{"compound": "the aqueous cleavage of the Ta-O bond of TaO(OH)2-OTaO(OH)2 (a cluster model of Ta2O5) by OH⁻", "system": "3 further explicit waters, etchant at 1 mol/L, hydrolysis", "method": "LC-ωPBE-D3(BJ)/SMD//B3LYP-D4", "remark": "this method missed its lab check; the change with temperature is unreliable; the metal has fewer neighbors than in many solids, so may react far more easily than its film; the metal may hold too few waters; ωB97M-V's barriers on metals are below measured ones; forms with a further bridge, which can be much lower, were left out", "log10 of the Eyring rate per bond in s⁻¹ (80 °C, 1 mol/L of etchant)": 4.9}
{"compound": "Ga–O bond-breaking reaction between the Ga silicate model cluster [Ga(OH)3-OSi(OH)3]⁻ and OH⁻ in aqueous medium", "system": "3 extra explicit H2O, [etchant] = 1 M, hydrolysis pathway", "method": "LC-ωPBE-D3(BJ)/SMD//B3LYP-D4", "remark": "this method missed its lab check; the change with temperature is unreliable; continuum solvation is poor at so high a charge; the metal has fewer neighbors than in many solids, so may react far more easily than its film; the metal may hold too few waters; ωB97M-V's barriers on metals are below measured ones; forms with a further bridge, which can be much lower, were left out", "log10 of the Eyring rate per bond in s⁻¹ (80 °C, 1 mol/L of etchant)": 6.1}
{"compound": "aqueous cleavage of the Si-O bond of Si(OH)-O at a corner of the cage Si4O6, whose other corners bear H (a cluster model of SiO2) by water (helped by H3PO4)", "system": "microsolvated by 3 extra waters, 1 mol/L etchant, associative route", "method": "r2SCAN-D4/SMD//B3LYP-D4", "remark": "this method missed its lab check; the change with temperature is unreliable", "log10 of the Eyring rate per bond in s⁻¹ (80 °C, 1 mol/L of etchant)": 3.4, "log10 of the Eyring rate per bond in s⁻¹ (160 °C, 1 mol/L of etchant)": 3.2}
{"compound": "aqueous reaction in which water splits the Si-O bond of the Zr-silicate cluster SiF3-OZr(OH)3", "system": "model with 3 extra explicit waters, reacting associatively in pure water", "method": "r2SCAN-D4/SMD//B3LYP-D4", "remark": "this method missed its lab check; the change with temperature is unreliable; the metal has fewer neighbors than in many solids, so may react far more easily than its film; the metal may hold too few waters; forms with a further bridge, which can be much lower, were left out", "log10 of the Eyring rate per bond in s⁻¹ (80 °C, in pure water)": 6.1, "log10 of the Eyring rate per bond in s⁻¹ (160 °C, in pure water)": 7.3}
{"compound": "the aqueous oxidation of the Ge-Ge bond of Ge(OH)3-GeH3 (a cluster model of germanium) by ClO⁻", "system": "3 further explicit waters, etchant at 1 mol/L, one-step oxidation", "method": "PBE0-D3(BJ)/SMD//B3LYP-D4", "remark": "this method missed its lab check; the change with temperature is unreliable; only the oxidant's O transfer was searched, and its Cl transfer may be much faster; ωB97M-V's barriers for Ge and SiGe are far above those from measured etch rates", "log10 of the Eyring rate per bond in s⁻¹ (80 °C, 1 mol/L of etchant)": 1.1}
{"compound": "the aqueous cleavage of the Hf-O bond of Hf(OH)3-OHf(OH)3 (a cluster model of HfO2) by H3PO4", "system": "2 further explicit waters, etchant at 1 mol/L, a path on which the metal first binds the new group", "method": "r2SCAN-D4/SMD//B3LYP-D4", "remark": "this method missed its lab check; the change with temperature is unreliable; the metal has fewer neighbors than in many solids, so may react far more easily than its film; the metal may hold too few waters; ωB97M-V's barriers on metals are below measured ones; forms with a further bridge, which can be much lower, were left out", "log10 of the Eyring rate per bond in s⁻¹ (80 °C, 1 mol/L of etchant)": 6.0, "log10 of the Eyring rate per bond in s⁻¹ (160 °C, 1 mol/L of etchant)": 7.3}
{"compound": "Si–O bond-breaking reaction of the HF2⁻ anion with the silylated oxide or low-κ film model cluster Si(CH2Cl)(CH3)2-OSiH3 in water", "system": "microsolvated by 3 extra waters, 1 mol/L etchant, associative route", "method": "LC-ωPBE-D3(BJ)/SMD//B3LYP-D4", "remark": "this method missed its lab check; the change with temperature is unreliable", "log10 of the Eyring rate per bond in s⁻¹ (80 °C, 1 mol/L of etchant)": -0.9}
{"compound": "aqueous cleavage of the Ga-O bond of Ga(OH)2(H2O)-OIn(OH)2(H2O) (a cluster model of an oxide of In, Ga, Zn or Sn, such as IGZO or ITO) by oxalic acid", "system": "3 additional explicit water molecules, 1 M etchant, pathway in which the metal first binds the incoming group", "method": "PBE0-D3(BJ)/SMD//B3LYP-D4", "remark": "this method missed its lab check; the change with temperature is unreliable; the metal has fewer neighbors than in many solids, so may react far more easily than its film; the metal may hold too few waters; ωB97M-V's barriers on metals are below measured ones; forms with a further bridge, which can be much lower, were left out", "log10 of the Eyring rate per bond in s⁻¹ (80 °C, 1 mol/L of etchant)": 5.4}
{"compound": "the aqueous cleavage of the Si-Ge bond of SiH(OH)2-GeH3 (a cluster model of SiGe) by F⁻ with NH4⁺", "system": "3 further explicit waters, etchant at 1 mol/L, its parts already together, associative path", "method": "r2SCAN-D4/SMD//B3LYP-D4", "remark": "this method missed its lab check; the change with temperature is unreliable; ωB97M-V's barriers for Ge and SiGe are far above those from measured etch rates", "log10 of the Eyring rate per bond in s⁻¹ (80 °C, 1 mol/L of preassociated etchant)": 6.6}
{"compound": "aqueous cleavage of the Ge-Ge bond of Ge(OH)-Ge at a corner of a ten-atom cage cut from germanium and capped with H, as on a (111) face (a cluster model of germanium) by HF", "system": "microsolvated by 3 extra waters, 1 mol/L etchant, associative route", "method": "ωB97M-V/C-PCM//B3LYP-D4", "remark": "this method missed its lab check; the change with temperature is unreliable; rough, as its top isn't a saddle; ωB97M-V's barriers for Ge and SiGe are far above those from measured etch rates", "log10 of the Eyring rate per bond in s⁻¹ (80 °C, 1 mol/L of etchant)": -9.1}
{"compound": "aqueous oxidation of the Si-Si bond of SiH(OSiH3)(SiH3)-SiH3 (a cluster model of silicon's native oxide) by H2SO5", "system": "nonconcerted oxidation, 3 additional explicit H₂O, 1 M preformed etchant complex", "method": "r2SCAN-D4/SMD//B3LYP-D4", "remark": "this method missed its lab check; the change with temperature is unreliable", "log10 of the Eyring rate per bond in s⁻¹ (80 °C, 1 mol/L of preassociated etchant)": -3.6, "log10 of the Eyring rate per bond in s⁻¹ (130 °C, 1 mol/L of preassociated etchant)": -2.7}
{"compound": "oxidative attack of aqueous HO2⁻ on the Si–Ge bond of the SiH2(GeH3)–GeH3 cluster model of SiGe", "system": "with 1 more explicit water and 1 M etchant, oxidation over multiple steps", "method": "ωB97M-V/C-PCM//B3LYP-D4", "remark": "this method missed its lab check; the change with temperature is unreliable; with so few waters the barrier may be far off; ωB97M-V's barriers for Ge and SiGe are far above those from measured etch rates", "log10 of the Eyring rate per bond in s⁻¹ (80 °C, 1 mol/L of etchant)": 6.3}
{"compound": "Si–Cl bond-breaking reaction in water between HF and the Si(SiH3)3–Cl cluster model of halogen-etched Si", "system": "without additional explicit water molecules, etchant 1 mol L⁻¹, direct path (no adduct)", "method": "LC-ωPBE-D3(BJ)/SMD//B3LYP-D4", "remark": "this method missed its lab check; the change with temperature is unreliable", "log10 of the Eyring rate per bond in s⁻¹ (80 °C, 1 mol/L of etchant)": -12.7}
{"compound": "aqueous cleavage of the Al-N bond of Al(OH)2(H2O)-NHAl(OH)2(H2O) (a cluster model of AlN) by oxalic acid", "system": "3 additional explicit water molecules, 1 M etchant, pathway in which the metal first binds the incoming group", "method": "PBE0-D3(BJ)/SMD//B3LYP-D4", "remark": "this method missed its lab check; the change with temperature is unreliable; the metal has fewer neighbors than in many solids, so may react far more easily than its film; the metal may hold too few waters; ωB97M-V's barriers on metals are below measured ones; forms with a further bridge, which can be much lower, were left out", "log10 of the Eyring rate per bond in s⁻¹ (80 °C, 1 mol/L of etchant)": 1.6}
{"compound": "Ge–Si bond scission in aqueous Ge(SiH3)2(OH)-SiH3, a molecular model of SiGe, by H2O with the aid of H3PO4", "system": "3 additional explicit water molecules, 1 M etchant, direct pathway without adduct formation", "method": "PBE0-D3(BJ)/SMD//B3LYP-D4", "remark": "this method missed its lab check; the change with temperature is unreliable; ωB97M-V's barriers for Ge and SiGe are far above those from measured etch rates", "log10 of the Eyring rate per bond in s⁻¹ (80 °C, 1 mol/L of etchant)": -12.8, "log10 of the Eyring rate per bond in s⁻¹ (160 °C, 1 mol/L of etchant)": -9.9}
{"compound": "Sc-O bond breaking by HF(aq) in Sc2O3 modeled as a ScF2(H2O)-OSc(OH)2(H2O) cluster", "system": "3 additional explicit water molecules, 1 M etchant, pathway in which the metal first binds the incoming group", "method": "PBE0-D3(BJ)/SMD//B3LYP-D4", "remark": "this method missed its lab check; the change with temperature is unreliable; the metal has fewer neighbors than in many solids, so may react far more easily than its film; the metal may hold too few waters; ωB97M-V's barriers on metals are below measured ones; forms with a further bridge, which can be much lower, were left out", "log10 of the Eyring rate per bond in s⁻¹ (80 °C, 1 mol/L of etchant)": 7.4}
{"compound": "Si–O bond cleavage in the titanium silicate cluster model SiF3–OTi(OH)3 by F⁻ in aqueous solution", "system": "microsolvated by 3 extra waters, 1 mol/L etchant, associative route", "method": "LC-ωPBE-D3(BJ)/SMD//B3LYP-D4", "remark": "this method missed its lab check; the change with temperature is unreliable; the metal has fewer neighbors than in many solids, so may react far more easily than its film; the metal may hold too few waters; forms with a further bridge, which can be much lower, were left out", "log10 of the Eyring rate per bond in s⁻¹ (80 °C, 1 mol/L of etchant)": 5.5}
{"compound": "the aqueous cleavage of the Si-Si bond of Si(OH)-Si at a corner of a ten-atom cage cut from silicon and capped with H, as on a (111) face (a cluster model of silicon) by HF2⁻ with NH4⁺", "system": "3 further explicit waters, etchant at 1 mol/L, its parts already together, associative path", "method": "PBE0-D3(BJ)/SMD//B3LYP-D4", "remark": "this method missed its lab check; the change with temperature is unreliable", "log10 of the Eyring rate per bond in s⁻¹ (80 °C, 1 mol/L of preassociated etchant)": 0.0}
{"compound": "Ge-Si bond breaking by HF2⁻(aq) in SiGe modeled as a GeH2(SiH3)-SiH3 cluster", "system": "without additional explicit water molecules, etchant 1 mol L⁻¹, direct path (no adduct)", "method": "ωB97M-V/C-PCM//B3LYP-D4", "remark": "this method missed its lab check; the change with temperature is unreliable; with so few waters the barrier may be far off; ωB97M-V's barriers for Ge and SiGe are far above those from measured etch rates", "log10 of the Eyring rate per bond in s⁻¹ (80 °C, 1 mol/L of etchant)": -9.1}
{"compound": "Hf–N bond-breaking reaction of HfF3-NHHf(OH)3 (a cluster representing an oxidized hafnium nitride surface) with F⁻ in water", "system": "3 additional explicit water molecules, 1 M etchant, pathway in which the metal first binds the incoming group", "method": "ωB97M-V/C-PCM//B3LYP-D4", "remark": "this method missed its lab check; the change with temperature is unreliable; the metal has fewer neighbors than in many solids, so may react far more easily than its film; the metal may hold too few waters; ωB97M-V's barriers on metals are below measured ones; forms with a further bridge, which can be much lower, were left out", "log10 of the Eyring rate per bond in s⁻¹ (80 °C, 1 mol/L of etchant)": -4.5}
{"compound": "aqueous H3PO4 plus H3O⁺ etching step breaking the Si-O bond of Si(CH3)3-OSi(OH)3 (silylated oxide or low-k film cluster model)", "system": "reactants plus 3 explicit H2O, preformed etchant complex conc. 1 M, direct non-adduct route", "method": "r2SCAN-D4/SMD//B3LYP-D4", "remark": "this method missed its lab check; the change with temperature is unreliable", "log10 of the Eyring rate per bond in s⁻¹ (80 °C, 1 mol/L of preassociated etchant)": -5.0, "log10 of the Eyring rate per bond in s⁻¹ (160 °C, 1 mol/L of preassociated etchant)": -3.6}
{"compound": "water-mediated scission of the Si-Si σ bond in SiH3-SiH3 in the aqueous phase (silicon cluster model)", "system": "model with 6 extra explicit waters, reacting associatively in pure water", "method": "DLPNO-CCSD(T)/CBS//B3LYP-D4 plus ωB97M-V/SMD solvation", "remark": "this method missed its lab check; the change with temperature is unreliable", "log10 of the Eyring rate per bond in s⁻¹ (80 °C, in pure water)": -8.6, "log10 of the Eyring rate per bond in s⁻¹ (160 °C, in pure water)": -6.1}
{"compound": "reaction of the F⁻ anion with Al(OH)F(H2O)–NHAl(OH)2(H2O) (model compound for AlN) that cleaves the Al–N linkage in water", "system": "3 additional explicit water molecules, 1 M etchant, pathway in which the metal first binds the incoming group", "method": "LC-ωPBE-D3(BJ)/SMD//B3LYP-D4", "remark": "this method missed its lab check; the change with temperature is unreliable; the metal has fewer neighbors than in many solids, so may react far more easily than its film; the metal may hold too few waters; ωB97M-V's barriers on metals are below measured ones; forms with a further bridge, which can be much lower, were left out", "log10 of the Eyring rate per bond in s⁻¹ (80 °C, 1 mol/L of etchant)": 5.6}
{"compound": "Sn-O bond scission by aqueous OH⁻ in SnF3-OSi(OH)3 (a model cluster for Sn silicate)", "system": "3 extra explicit H2O, [etchant] = 1 M, hydrolysis pathway", "method": "ωB97M-V/C-PCM//B3LYP-D4", "remark": "this method missed its lab check; the change with temperature is unreliable; the metal has fewer neighbors than in many solids, so may react far more easily than its film; the metal may hold too few waters; ωB97M-V's barriers on metals are below measured ones; forms with a further bridge, which can be much lower, were left out", "log10 of the Eyring rate per bond in s⁻¹ (80 °C, 1 mol/L of etchant)": 5.2}
{"compound": "Ge-Si bond breaking by NH2O⁻(aq) in SiGe modeled as a GeH(SiH3)2-SiH3 cluster", "system": "3 additional explicit water molecules, 1 M etchant, direct pathway without adduct formation", "method": "LC-ωPBE-D3(BJ)/SMD//B3LYP-D4", "remark": "this method missed its lab check; the change with temperature is unreliable; ωB97M-V's barriers for Ge and SiGe are far above those from measured etch rates", "log10 of the Eyring rate per bond in s⁻¹ (80 °C, 1 mol/L of etchant)": -10.3}
{"compound": "the aqueous oxidation of the Si-As bond of SiH2(OH)-AsH2 (a cluster model of arsenic-doped silicon) by H2O2 with F⁻", "system": "3 further explicit waters, etchant at 1 mol/L, its parts already together, multistep oxidation", "method": "r2SCAN-D4/SMD//B3LYP-D4", "remark": "this method missed its lab check; the change with temperature is unreliable", "log10 of the Eyring rate per bond in s⁻¹ (80 °C, 1 mol/L of preassociated etchant)": 5.7}
{"compound": "neutral aqueous hydrolysis of SiF3–N(CH3)SiH3 (a cluster mimicking SiCN) at the Si–N bond", "system": "model with 3 extra explicit waters, reacting associatively in pure water", "method": "r2SCAN-D4/SMD//B3LYP-D4", "remark": "this method missed its lab check; the change with temperature is unreliable; ωB97M-V's Si-N barriers are far below those from measured etch rates", "log10 of the Eyring rate per bond in s⁻¹ (80 °C, in pure water)": 6.0, "log10 of the Eyring rate per bond in s⁻¹ (160 °C, in pure water)": 5.8}
{"compound": "V-O bond breaking by H2O2(aq), without O-O scission, in V2O5 modeled as a VO(OH)2-OVO(OH)2 cluster", "system": "3 additional explicit water molecules, 1 M etchant, pathway in which the metal first binds the incoming group", "method": "ωB97M-V/SMD//B3LYP-D4", "remark": "this method missed its lab check; the change with temperature is unreliable; the metal has fewer neighbors than in many solids, so may react far more easily than its film; the metal may hold too few waters; ωB97M-V's barriers on metals are below measured ones; forms with a further bridge, which can be much lower, were left out", "log10 of the Eyring rate per bond in s⁻¹ (80 °C, 1 mol/L of etchant)": 4.8}
{"compound": "SnF3-NHSn(OH)3 + H3O⁺ acid hydrolysis reaction (aq, Sn–N cleavage, cluster model of oxidized Sn nitride surface)", "system": "3 extra explicit H2O, [etchant] = 1 M, hydrolysis pathway", "method": "PBE0-D3(BJ)/SMD//B3LYP-D4", "remark": "this method missed its lab check; the change with temperature is unreliable; the metal has fewer neighbors than in many solids, so may react far more easily than its film; the metal may hold too few waters; ωB97M-V's barriers on metals are below measured ones; forms with a further bridge, which can be much lower, were left out", "log10 of the Eyring rate per bond in s⁻¹ (80 °C, 1 mol/L of etchant)": -0.3, "log10 of the Eyring rate per bond in s⁻¹ (160 °C, 1 mol/L of etchant)": 2.2}
{"compound": "neutral aqueous hydrolysis of MoO2(OH)–OMoO2OH (a cluster mimicking MoO3) at the Mo–O bond", "system": "neat H₂O, hydrolytic route, 3 added explicit H₂O", "method": "r2SCAN-D4/SMD//B3LYP-D4", "remark": "this method missed its lab check; the change with temperature is unreliable; the metal has fewer neighbors than in many solids, so may react far more easily than its film; the metal may hold too few waters; ωB97M-V's barriers on metals are below measured ones; forms with a further bridge, which can be much lower, were left out", "log10 of the Eyring rate per bond in s⁻¹ (80 °C, in pure water)": 9.1, "log10 of the Eyring rate per bond in s⁻¹ (160 °C, in pure water)": 9.1}
{"compound": "the aqueous cleavage of the Si-N bond of Si(NH2)F2-NHSiH3 (a cluster model of silicon nitride) by water (helped by NH3)", "system": "3 further explicit waters, etchant at 1 mol/L, associative path", "method": "r2SCAN-D4/SMD//B3LYP-D4", "remark": "this method missed its lab check; the change with temperature is unreliable; ωB97M-V's Si-N barriers are far below those from measured etch rates", "log10 of the Eyring rate per bond in s⁻¹ (80 °C, 1 mol/L of etchant)": 5.5}
{"compound": "the aqueous oxidation of the Si-Ge bond of SiH(GeH3)(OH)-GeH3 (a cluster model of SiGe) by H2O2 with HCl", "system": "3 further explicit waters, etchant at 1 mol/L, its parts already together, multistep oxidation", "method": "PBE0-D3(BJ)/SMD//B3LYP-D4", "remark": "this method missed its lab check; the change with temperature is unreliable; ωB97M-V's barriers for Ge and SiGe are far above those from measured etch rates", "log10 of the Eyring rate per bond in s⁻¹ (80 °C, 1 mol/L of preassociated etchant)": -0.7}